Calculated properties

With r2SCAN meta-GGA, we obtain for CaRh4Ge2 in P4_2/mnm, no. 136 a λ_dip (reflectance) of 670 nm and a dip reflectivity R_dip of 57 %.
Calculations on BaFeAl4 in Pmma, no. 51 with r2SCAN meta-GGA yield a g(EF) of 0.56 per eV per atom.
Calculations on CrVW2O8 in Cmmm, no. 65 with r2SCAN+U shifted to the HSE06 gap yield a refractive index along the a axis at 589 nm of 3.36, a refractive index n along [010] at λ = 589 nm of 2.59 and an index of refraction for c-polarized light (589 nm) of 2.69.
With r2SCAN meta-GGA, we obtain for TaPt6In in P4/mmm, no. 123 a free-carrier plasma energy without interband screening of 1.96 eV, a lowest unscreened intraband plasma energy over electric-field directions of 1.89 eV, a solar-weighted absorptance of an optically thick sample of 40 %, a VLT (10 nm film) of 11 % and a mean ε2 over 800–2500 nm (interband only, no Drude term) of 29.